First-principles data

[r2SCAN meta-GGA] MoOs5Si4 [P4mm]: density = 14.67 g/cm³, energy above competing phases = 77 meV/atom, cohesive energy = 6.74 eV/atom, states at Fermi level = 0.41 per eV per atom
[DFT (PBEsol)] NaCo₃O₆ [Cm, no. 8]: density = 4.33 g/cm³, states at Fermi level = 0.78 per eV per atom
[r2SCAN+rVV10] Ni₂Ta₆C₃S₆ [P3̄m1, no. 164]: density = 9.87 g/cm³, energy above competing phases = 76 meV/atom, cohesive energy = 6.85 eV/atom, states at Fermi level = 0.28 per eV per atom
[r2SCAN meta-GGA] Na₆Pt₃H₁₀ [Fmmm, no. 69]: density = 4.68 g/cm³, energy above competing phases = 7 meV/atom, cohesive energy = 2.89 eV/atom
[r2SCAN meta-GGA] MgNi₂Ge [Fm3̄m, no. 225]: density = 7.14 g/cm³, cohesive energy = 3.97 eV/atom, states at Fermi level = 0.509 per eV per atom
[r2SCAN+rVV10] YBiS₃ [Pnma, no. 62]: density = 5.67 g/cm³, energy above competing phases = 5 meV/atom, cohesive energy = 4.66 eV/atom
[r2SCAN+rVV10] AgCuIn₂Se₄ [I4̄, no. 82]: density = 5.76 g/cm³, energy above competing phases = 4 meV/atom, cohesive energy = 3.44 eV/atom
[r2SCAN+rVV10] CsRbSe [P4/nmm, no. 129]: density = 3.63 g/cm³, energy above competing phases = 12 meV/atom, cohesive energy = 2.72 eV/atom
[r2SCAN meta-GGA] NaAu₃Sn₂ [C2/c, no. 15]: density = 8.78 g/cm³, cohesive energy = 3.11 eV/atom, states at Fermi level = 0.22 per eV per atom
[r2SCAN meta-GGA] LuSbO₄ [I4₁/a, no. 88]: density = 8.26 g/cm³, cohesive energy = 5.58 eV/atom
[r2SCAN meta-GGA] half-Heusler HfIrSb: density = 13.09 g/cm³, cohesive energy = 6.39 eV/atom
[r2SCAN meta-GGA] CsCu₂Cl₃ [Cmcm, no. 63]: density = 3.93 g/cm³, cohesive energy = 3.23 eV/atom
[r2SCAN+rVV10] CdZnCl₄ [Cmcm, no. 63]: density = 3.70 g/cm³, energy above competing phases = 24 meV/atom, cohesive energy = 2.78 eV/atom
[r2SCAN+U] Rb₃K₂Mn₃F₁₂ [P2, no. 3]: density = 3.74 g/cm³, energy above competing phases = 4 meV/atom
[r2SCAN meta-GGA] Ti₂TaCo₆Ge₃ [I4/mmm, no. 139]: density = 9.28 g/cm³, energy above competing phases = 147 meV/atom, cohesive energy = 5.08 eV/atom, states at Fermi level = 0.35 per eV per atom
[DFT (PBE)] Bi₂Si₂O₇ [P3̄, no. 147]: density = 4.17 g/cm³, cohesive energy = 5.17 eV/atom